Calculated properties

HSE06 gives Rh substituting for Ga in wurtzite GaN (P63mc, No. 186) (charge 0, spin 1, about C3v symmetry, nucleus: Ga with 4 N at 1.94 to 1.95 Å, 6.39 Å from the atom with the most spin, mean of 6 alike) (remark: the isotropic part lacks core polarization) a smallest-magnitude principal value of the ⁶⁹Ga hyperfine tensor of 2.20 MHz, an intermediate-magnitude principal value of the ⁶⁹Ga hyperfine tensor of 2.28 MHz and a ⁶⁹Ga principal hyperfine coupling constant (largest in magnitude) of 3.01 MHz.